Calculated properties

HSE06@PBE predicts that the (110) surface of 3C-SiC [F-43m] (7.7 Å film, hydrogen-capped) has a calculated lowest direct band-gap energy E_dir of 3.163 eV. As measured, bulk SiC (cubic, F-43m) has a smallest direct gap of 6.0 eV (300 K).
PBEsol predicts that the (110) surface of AgCoAl [I4mm] (10.2 Å film) has a mean nearest-neighbour distance of 2.450 angstrom, a slab thickness between the outermost nuclei of 8.329 angstrom and a shortest nearest-neighbor distance of 2.281 angstrom.